Simulation summary

crystal  symmetry  functional  conduction-band density-of-states effective mass [m0]  conduction band effective density of states N_c at 300 K [cm^-3]  gap to the next-higher conduction band [eV]  m_h [m0]  m*_DOS,h [m0]  effective valence band density of states (300 K) [cm^-3]
KCaTbBr6  P-31c  r²SCAN+rVV10  7.0  4.6e+20  0.00  3.2  8.0  5.7e+20